Simulation summary

wurtzite AlN (P63mc), Zr on Al's site next to a vacancy of Al, charge -1, spin 1/2, about C1 symmetry, nucleus: Al with 4 N at 1.88 to 1.90 Å, 4.6 Å from the atom with the most spin
functional: DD-PBE0 on HSE06 geometries
remark: the isotropic part lacks core polarization
²⁷Al Fermi contact coupling A$_{iso}$: 5.55 MHz
b(²⁷Al) = (A$_{∥}$ − A$_{iso}$)/2: 1.12 MHz

α-Al2O3 (R-3c), Ga on Al's site next to interstitial Cu, charge 0, spin 1/2, about C3 symmetry, nucleus: Al with 6 O at 1.87 to 1.95 Å and 1 Cu at 2.28 Å, 4.37 Å from the atom with the most spin
functional: PBEsol on HSE06 geometries
remark: this charge is never the stable one; the isotropic part lacks core polarization
²⁷Al Fermi contact coupling A$_{iso}$: 3.82 MHz
b(²⁷Al) = (A$_{∥}$ − A$_{iso}$)/2: 0.80 MHz